First-principles data

rev-vdW-DF2 run on atomic H adsorbed on Al-terminated θ-CuAl2(001) precovered with 2.2 dmap per nm², 1.83 nm² cell, dmap: 1-dimethylamino-2-propoxide (remark: this method missed its lab check on clean surfaces; the surface itself rearranges) finished: formation energy w.r.t. H2 gas = -0.30 eV
B3LYP-D4/C-PCM run on third transition state of the Si-O cleavage reaction in the aqueous etching of SiO2 by H3PO4 (modeled with the Si(OSiH3)(OH)2-OSiH3 cluster), 2 further explicit waters, etchant at 1 mol/L, associative path; at this point: Si-O breaks finished: Si–O(leaving group) distance = 2.338 Å, imaginary-mode frequency νi (magnitude) = 82 cm-1
HSE run on InAl3As4 (P-43m), Rh on In's site, an ordered alloy (remark: less sure for a partly filled d or f shell; a charge may not be stable) finished: (2+/+) defect level above the top of the valence band = 0.06 eV, (2+/+) defect level below the bottom of the conduction band = 2.09 eV, (-/2-) defect level above the top of the valence band = 2.04 eV, (-/2-) defect level below the bottom of the conduction band = 0.12 eV
r2SCAN+rVV10 run on a free-standing (100) film of 6 cation layers cut from non-polar orthorhombic (Pbcn) ZrO2, indexed on a 5.0 × 5.6 × 5.2 Å cell, with 1 × (O replaced by 2 F) on each face per 29 Å² cell (remark: not checked against measurements; the Pbcn crystal isn't quite a minimum) finished: mean bond distance from surface O to its 3 nearest-neighbor cations = 2.12 Å, average Bader charge of surface O_3c = -1.33 e, mean bond distance from surface O to its 4 nearest-neighbor cations = 2.30 Å, average Bader charge of surface O_4c = -1.39 e
r²SCAN run on MoP (P-6m2), Mg migration by the interstitial mechanism finished: Bader atomic charge of magnesium in the transition-state configuration = 1.53 e, local magnetic moment on Mg in the transition state = 0 Bohr magnetons, saddle-point relaxation volume = 17.7 Å3, shortest Mg-P interatomic distance at the saddle point = 2.26 Å, shortest Mg-Mo interatomic distance at the saddle point = 2.46 Å
RPBE//rev-vdW-DF2 run on the reaction NH3* → NH2* + H* on Ru(10-15) precovered with 0.6 cymene per nm², 1.69 nm² cell, cymene: p-cymene (remark: not checked against measurements; the search may have missed a lower arrangement of the layer) finished: reaction energy for separately adsorbed reactants and products = -0.57 eV
rev-vdW-DF2 run on H transfer from adsorbed acac to the Ir(100) surface to form adsorbed CH3C(O)CHC(CH2)O, acac: acetylacetonate finished: d(C–H) at the transition state for the bond being cleaved = 1.34 Å, transition-state imaginary-mode wavenumber with immobile slab atoms, sign dropped = 495 cm-1, q_ads(TS), net Bader charge = -0.83 e, ZPE difference between transition state and initial state = -0.12 eV
rev-vdW-DF2 run on solid Ti(C15H39N4Si3)(Me) (C15H39N4Si3 has SMILES C[Si](C)(C)[N-]CCN(CC[N-][Si](C)(C)C)CC[N-][Si](C)(C)C), molecular crystal, space group Pbca, 8 formula units per primitive cell, hypothetical packing copied from the Zr analogue finished: mass density = 1.137 g cm⁻³, minimum cell length = 15.517 Å, second-shortest cell length = 17.506 Å, max(a, b, c) = 18.180 Å
PBEsol (partly with r2SCAN force constants) + T-matrix and Boltzmann transport run on bixbyite In2O3 (Ia-3), Pb on In's site, C2-symmetric In site, charge +1, no free-carrier scattering (remark: the same calculation in r2SCAN missed its lab check on dopants that give free carriers; the defect's scattering is probably a little low) finished: lattice thermal conductivity (LTC) with 1 × 10^17 defects/cm^3 at T = 300 K = 12.8 W/m·K, phonon heat conductivity for 1 × 10¹⁸ defects per cubic centimetre at 300 K = 12.8 W/m·K, lattice heat conductivity for 1 × 10¹⁹ defects per cubic centimeter at 300 K = 12.7 W/m·K, lattice contribution to the thermal conductivity at 300 K with 1 × 10²⁰ defects per cm³ = 11.8 W/m·K, lattice thermal conductivity at 300 K for a defect concentration of 1 × 10²¹ cm⁻³ = 8.52 W/m·K
r2SCAN+rVV10 run on 4H-polytype SiC(000-1) with a single H on each top C atom, after it has adsorbed 8.1 H per nm², lateral cell area of 0.98 nm² (remark: a rebuilt layer, which a real surface needn't reach; from a provisional projection; on the hexagonally stacked one of this polytype's two terraces) finished: mean ICOHP per H-C bond, added H with 1 C neighbors = -9.14 eV, average covalent bond order ICOBI between H and C for newly added H bonded to 1 C = 0.90
ωB97M-V//ωB97X-D3(BJ) run on the gas-phase dissociation VCp(OH)⁺ → VCp + OH⁺ (remark: not checked against measurements) finished: energy change on dissociation at 0 K = 11.54 eV
RPBE run on Mn diffusion along the Σ9 (111)/(-1-15)[1-10] asymmetric tilt grain boundary in fcc Cu (remark: the same calculation in r2SCAN missed its lab check; metastable, as the host can rebuild around the defect) finished: energy of the Mn_Cu–v_Cu pair above the most favourable Mn configuration there = 0.65 eV, excess energy of interstitial or interstitialcy Mn over the most favorable Mn state there = 0.96 eV
r2SCAN+rVV10 run on a shorted capacitor of tetragonal (P4mm) PbTiO3 (001) on SrO-ended SrRuO3(001) and under Al(001), 17 cation planes thick, ending in TiO2, cubic perovskite SrRuO3 and fcc Al strained to fit the film, abrupt single-domain model (remark: not checked against measurements) finished: lower principal strain of the bottom electrode to fit the film (positive if tensile) = -1.0 %, higher principal strain of the bottom electrode to fit the film (positive if tensile) = -1.0 %, lower principal strain of the top electrode to fit the film (positive if tensile) = -2.6 %, higher principal strain of the top electrode to fit the film (positive if tensile) = -2.6 %
r²SCAN run on TiAl (P4/mmm), free-standing 2.95 nm thick (110) film, indices of the four-atom cell, 21 atomic layers, both faces Al-terminated, 300 K, current along [1-10], by projection on atomic spheres (remark: magnetic here, unlike the bulk, perhaps spuriously; functionals differ widely on its moments) finished: percentage of ballistic conductance due to states more than 75% localized within 5 Å of the surface = 6 %
LAK on r2SCAN geometries run on amorphous ternary oxide containing indium and zinc in a mole ratio of 2 to 1, O vacancy holding one H (charge 0; as H on metal; the missing O was bonded to 3 In; nearest metals In at 1.8 Å, In at 2.3 Å, In at 2.3 Å, Zn at 3.1 Å and In at 3.5 Å) (remark: not checked against measurements; a learned potential made the glass; it may ionize in a larger cell; this form is never the stable one in HSE06) finished: root-mean-square width of the entire electron spin resonance spectrum arising from indium, gallium and hydrogen hyperfine interactions = 259.1 mT, standard deviation σ of the entire In, Ga and H hyperfine pattern in ESR after removing the nucleus with the largest contribution = 87.8 mT, spin participation number divided by the number of atoms in the cell (N ≈ 170) = 0.063
LAK on r2SCAN geometries run on amorphous In-Ga-Zn oxide (In:Ga:Zn = 2:1:2), Zn atom (neighbours O at 2.03, 2.06, 2.19 and 2.50 Å; H at 1.57 Å; nearest metal Zn at 2.72 Å; 1.57 Å from the defect) at interstitial H (charge -1; as H on metal; nearest metals Zn at 1.6 Å, Ga at 2.9 Å, In at 3.0 Å, Zn at 3.0 Å and In at 3.5 Å) (remark: such values missed their lab check; a learned potential made the glass; usually not the lowest form at this charge) finished: C_Q (e²qQ/h) of ⁶⁷Zn = -34.5 MHz, quadrupole asymmetry parameter η = 0.69